Computed values

## clean monoclinic HfO₂(001), ordered monolayer of the phosphonic acid C6H7O3P (R-PO(OH)2 → RPO3H* + H*, R = phenyl, H* on a surface anion)
optB88-vdW on rev-vdW-DF2 geometries results
remark: this kind of calculation missed its lab check; at one density or more, includes a rearrangement of the surface; at one density or more, protons moved, so the layer isn't quite the equation's product
packing density with the lowest energy per molecule (out of 2.53 and 3.79): 2.53 molecules/nm²

## bare (111)-oriented Cu₂O surface, ordered monolayer of the phosphonic acid C6H6F9O3P (R-PO(OH)2 → RPO3H* + H*, R = 1H,1H,2H,2H-perfluorohexyl, H* on a surface anion)
optB88-vdW on rev-vdW-DF2 geometries results
remark: this kind of calculation missed its lab check; a non-stoichiometric surface may be more stable; at one density or more, includes a rearrangement of the surface; at one density or more, a proton has passed between the heads, so the equation gives their average form; at one density or more, protons moved, so the layer isn't quite the equation's product
packing density with the lowest energy per molecule (out of 1.61, 2.15 and 3.23): 2.15 molecules/nm²

## bare Cu(111), ordered monolayer of the carboxylic acid C12H22O2 (R-COOH → RCOO* + ½ H2, R = undec-10-enyl)
optB88-vdW on rev-vdW-DF2 geometries results
remark: this kind of calculation missed its lab check
packing density with the lowest energy per molecule (out of 3.64, 4.55 and 5.21): 5.21 molecules/nm²

## pristine (0001) facet of Ru, ordered monolayer of the thiol C12H23F3S (R-SH → RS* + ½ H2, R = 12,12,12-trifluorododecyl)
r²SCAN+rVV10 on rev-vdW-DF2 geometries results
remark: this kind of calculation missed its lab check
packing density with the lowest energy per molecule (out of 3.17, 3.97 and 4.54): 3.17 molecules/nm²

## pristine (110) facet of Mo, ordered monolayer of the thiol C11H24S (R-SH → RS* + ½ H2, R = undecyl)
BEEF-vdW on rev-vdW-DF2 geometries results
remark: this kind of calculation missed its lab check
packing density with the lowest energy per molecule (out of 3.58, 4.09 and 4.77): 3.58 molecules/nm²

## bare W(110), ordered monolayer of the sulfonic acid C6H6O3S (R-SO3H → RSO3* + ½ H2, R = phenyl)
BEEF-vdW on rev-vdW-DF2 geometries results
remark: this kind of calculation missed its lab check
packing density with the lowest energy per molecule (out of 3.54, 4.04 and 4.72): 4.04 molecules/nm²